Calculated properties

Crystal & System & Method & Solute-to-nearest-Mo distance for the Bi solute [angstrom] & Bader charge of the Bi solute [e] & Voronoi volume V$_V$ of solute Bi [Å^3] \\
\hline
bismuth at the Σ3 (110) twist boundary in body-centered cubic molybdenum & preferred segregation site, areal solute density 1/0.84 nm⁻² & r2SCAN & 2.76 & -0.38 & 17.2 \\